Simulation summary

According to r2SCAN, an O atom (bonded to 1 In and 3 Zn at 1.95 to 2.06 Å) in low-density a-InGaZnO4 model with ρ = 4.75 g·cm⁻³ (quenched sample no. 3, free of defects) (remark: such values missed their lab check; a learned potential made the glass) has a ¹⁷O quadrupole coupling constant (C_Q) of -2.58 MHz and a quadrupolar asymmetry of 0.54.